DFT results

[HSE06] Co2NiGa3 (P4/mmm), Ir substitutional on Co (Ir_Co), sublattice concentration 1/8 (remark: doubtful: it includes the strain energy of another functional's geometry): substitutional energy = -0.97 eV
[r2SCAN] Ti5In11 (P4mm), Zn substitutional on In (Zn_In) (site 6 of 7), sublattice concentration 1/22: substitutional energy = 0.07 eV
[PBEsol] braggite (PdPt3S4), As substitutional on S (As_S), sublattice concentration 1/16: substitutional energy = 1.10 eV
[MACE-MPA-0 (machine-learned potential)] CdSn3Te4 (P4/mmm), Sb substitutional on Sn (Sb_Sn) (site 1 of 2), sublattice concentration 1/12: substitutional energy = 0.51 eV
[optPBE-vdW] Sc6WSb2 (P31m), Y substitutional on Sc (Y_Sc) (11-fold site), sublattice concentration 1/18 (remark: doubtful: it includes the strain energy of another functional's geometry): substitutional energy = -0.22 eV
[r2SCAN] orthorhombic BaSi2 (Pnma), Zn substituting for Si (site 1 of 3), 1 in 32: substitutional energy = 1.25 eV
[r2SCAN] Zr5TiN6 (P-3m1), Sn substitutional on Ti (Sn_Ti), sublattice concentration 1/4: substitutional energy = 6.47 eV
[r²SCAN+rVV10] ordered In0.6Al0.4P (C2/m), Cd substitutional on Al (Cd_Al), sublattice concentration 1/6: substitutional energy = 0.98 eV
[r2SCAN] ordered In0.75Ga0.25As (Pmm2), Si substitutional on In (Si_In) (site 2 of 2), sublattice concentration 1/12: substitutional energy = 1.55 eV
[r2SCAN] MgSc5Zn4 (P4/mmm), Ta substituting for Sc (site 3 of 3), 1 in 20: substitutional energy = 1.52 eV
[HSE06] CoPd2Al3 (P4/mmm), Ru substituting for Co, 1 in 4 (remark: doubtful: it relaxed to a cell whose proportions differ from the given one's by over 8%): substitutional energy = -0.72 eV
[HSE06] orthorhombic LaTiO3, P substitutional on O (P_O) (4-fold site), sublattice concentration 1/24 (remark: doubtful: it includes the strain energy of another functional's geometry): substitutional energy = 4.78 eV
[r2SCAN] Rh2O3 (Pbcn), S substituting for O (site 1 of 2), 1 in 24: substitutional energy = 1.78 eV
[r²SCAN+D4] ZnN4H8Cl2 (C2/m), Se substitutional on Cl (Se_Cl), sublattice concentration 1/6: substitutional energy = 3.21 eV
[SG4] A15 Nb3Si (Pm-3n), As substituting for Si, 1 in 8 (remark: doubtful: it includes the strain energy of another functional's geometry): substitutional energy = 0.02 eV
[r²SCAN+SOC] BaIn2O4 (P21/m), Pb substitutional on In (Pb_In) (site 1 of 2), sublattice concentration 1/8: substitutional energy = 2.83 eV